Within hybrid DFT (HSE06), trigonal Mo₃Rh₂Pt (P3m1) is found to have a volume per atom of 15 Å³/atom.
HgWO4 (I41/a) was studied in DFT-PBEsol, where its direction-averaged hole mass mh (harmonic mean) equals 2.117 m₀, its elastic modulus C11 equals 121.2 GPa, its elastic modulus C12 equals 82.17 GPa, its elastic modulus C13 equals 81.58 GPa and its elastic modulus C33 equals 126.6 GPa.
Pt2RhZn (Pmm2) was studied in rMS-RPBEl, where its volume per atom equals 14 Å³/atom.
tetragonal CuHg₂InSe₄ (I4̄) (biaxially strained by +1% in the (001) plane, cell otherwise fixed) was studied in DFT-PBEsol, where its lowest zone-center optical phonon frequency (negative if imaginary) equals 31.05 1/cm.
Within DFT (LDA), CuAlS2 (P63/mmc) (+2.4% uniaxial strain along [11-20]) is found to have a total energy per atom referenced to zero strain of 3.160 meV/atom and a uniaxial stress (tension positive) of 2.325 GPa.
trigonal MgLaCuP₂ (P3m1) was studied in DFT (LDA) (remark: without LO-TO splitting), where its highest phonon wavenumber at q = 0 (without LO–TO splitting) equals 386 1/cm.
tetragonal HfGa₂Al (I4/mmm) (same cell size and shape as TaGa₂Al) was studied in WC, where its DOS within ~0.2 eV of EF equals 0.272 states/eV per atom and its average Fermi velocity equals 7.248 10⁵ m/s.
cubic MgZrFe₄ (F4̄3m) was studied in optB88-vdW, where its DOS within ~0.2 eV of EF equals 0.803 states/eV per atom, its spin polarization around the Fermi energy equals 5.62 % and its maximum local spin moment equals 1.655 μB.
orthorhombic Hg₃ZnSe₂Te₂ (Amm2) (same cell size and shape as Cd₃ZnSe₂Te₂) was studied in hybrid DFT (HSE06), where its computed VBM–CBM gap equals 0.2 eV.
Within WC, tetragonal MnAl (P4/mmm) (P = 5 GPa) is found to have a total magnetic moment per atom of 0.9 μB per atom.
LaLu3N2Se2F2 (Cm) was studied in DFT (r2SCAN), where its static dielectric constant κ equals 15.
Within PET-OMAD-S (machine-learned potential), trigonal TiNb₂V₂N₅ (P3m1) is found to have a polycrystalline shear modulus in the Voigt-Reuss-Hill approximation of 202.8 GPa, an E_Hill of 494.3 GPa, an elastic modulus C11 of 544.5 GPa, an elastic modulus C12 of 144.4 GPa, an elastic modulus C13 of 140.9 GPa and an elastic modulus C33 of 712.9 GPa.
Mn3CoB2 (Fmm2) was studied in DFT (r2SCAN), where its average bond length from Co to its 15 closest atoms equals 2.510 Å.
Within DFT-PBEsol, hexagonal Y₃ZnIn₂Al₃ (P6̄2m) is found to have an electrical resistivity at 300 K of 33 μΩ cm.
Within hybrid DFT (HSE06), cubic FeIn (Pm3̄m) is found to have a DOS within ~0.2 eV of EF of 0.785 states/eV per atom, a spin polarization around the Fermi energy of -65.24 % and a maximum local spin moment of 3.002 μB.
Ni2GeO4 (Fd-3m) (-2% biaxial strain in the (001) plane) was studied in DFT-PBEsol, where its lowest zone-center optical phonon frequency (negative if imaginary) equals 158.7 1/cm.
La4O (Pm-3m) (-2.4% biaxial strain in the (110) plane) was studied in hybrid DFT (HSE06), where its volume per atom equals 28 Å³/atom.
L12 TiIr₃ (P = 5 GPa) was studied in DFT (r2SCAN), where its DOS within ~0.2 eV of EF equals 0.631 states/eV per atom and its average Fermi velocity equals 5.020 10⁵ m/s.
Heusler alloy TiRu₂Ge was studied in MS-PBEl, where its ΔHf equals -0.8 eV atom⁻¹.
2H-AlP ((0001) in-plane biaxial strain of +2%) was studied in DFT-PBEsol, where its volume per atom equals 21 Å³/atom.
hexagonal La₂ScAlO₆ (P6̄m2) was studied in TASK, where its computed VBM–CBM gap equals 2.9 eV.
Within DFT (r2SCAN), rhombohedral GaAl₆P₄As₃ (R3m) (biaxially strained by +2% in the (112̄0) plane, cell otherwise fixed) is found to have a lowest zone-center optical phonon frequency (negative if imaginary) of 47.59 1/cm.
Within DFT (r2SCAN), hexagonal RuPd₅ (P6̄2m) (uniaxially strained by +1.5% along [112̄0]) is found to have a volume per atom of 15 Å³/atom.
orthorhombic Ga₃AlPAs₃ (Amm2) was studied in LAK, where its volume per atom equals 23 Å³/atom.
orthorhombic MgZnHg₂SeTe₃ (Pmm2) was studied in r2SCAN-L, where its computed VBM–CBM gap equals 0.4 eV.
Within DFT (r2SCAN), monoclinic Ti₈LiPtCu₂ (C2/m) is found to have a density of 6.330 g cm⁻³, a mean nearest-neighbour (NN) spacing of 2.706 Å, a lattice parameter a of 8.417 Å, a lattice constant b of 8.432 Å, a unit-cell edge length c of 5.663 Å and a β angle of the conventional unit cell of 111.7 degrees.
Within hybrid DFT (HSE06), Pb5SSe4 (R3m) is found to have a conduction-band effective mass of 0.40 m₀.
Within hybrid DFT (HSE06), trigonal Hf₂SnS₃Te₃ (P3m1) is found to have a DOS within ~0.2 eV of EF of 0.144 states/eV per atom.
Within MACE-MPA-0 (machine-learned potential), HfPS (P4/nmm) is found to have a ΔHf of -1.2 eV atom⁻¹.
CdHg3SeTe3 (R3m) was studied in optB88-vdW, where its volume per atom equals 36 Å³/atom.
Within DFT (r2SCAN), tetragonal Fr₂CdH₄ (I4/mmm) (shear strain of +3.6% between the [001] and [110] directions) is found to have a total energy per atom referenced to zero strain of 0.499 meV/atom and a shear stress of 0.218 GPa.
Within DFT-PBEsol, PbCd2Se2S (Cm) (remark: doubtful) is found to have a direction-averaged hole mass mh (harmonic mean) of 0.907 m₀.